We ran r2SCAN ΔSCF on r2SCAN+rVV10 geometries on a C atom (bonded to 3 H and Si) of gaseous trimethoxy(methyl)silane (SiMe(OMe)3) (isolated molecule) and found that its C 1s core-electron binding energy (CEBE) relative to vacuum after calibration to a single measured line is 290.05 eV, its XPS chemical shift of C 1s vs. C bonded to 4 H in CH₄(g) is -0.79 eV, its C 1s initial-state shift vs. C bound to 4 H in CH₄(g) is -0.04 eV and its screening term in ΔEB(C 1s) relative to C bound to 4 H in CH₄(g) is -0.75 eV.

When dissociative ionization of gaseous MnO₃ into MnO₂ + O⁺ + 2 e⁻ by electron impact is calculated with CCSD(T)//ωB97X-D3(BJ) (remark: not checked against measurements; some of this molecule's thresholds have a large triples correction; spin-contaminated), the thermodynamic threshold energy at 0 K is 17.62 eV.

When gaseous Mo(allyl)(CO)2⁺ (cation of: (allyl)dicarbonylmolybdenum) is calculated with ωB97M-V//ωB97X-D3(BJ), the spin degeneracy of the electronic ground state is 1.

We ran PBEsol + Boltzmann transport with a constant relaxation time on B2 LaMg in Pm3̄m (at the r2SCAN equilibrium geometry) (remark: the same calculation in r2SCAN missed its lab check on Hall coefficients for a constant mean free path) and found that its ordinary Hall effect (OHE) coefficient at 295 K (weak field, negative for electrons) is -1.51 ×10⁻¹⁰ m³/C.